strontium molybdenum phosphide (Sr5Mo2P7) in P-1, #2 by r²SCAN+rVV10 -> closest Mo–P contact distance 2.26 Å, closest Sr–P contact distance 2.97 Å
Y2CoRhC in P4/mmm by DFT-r2SCAN -> closest Co–C contact distance 1.79 Å, closest Y–C contact distance 2.47 Å, closest Y–Rh contact distance 3.05 Å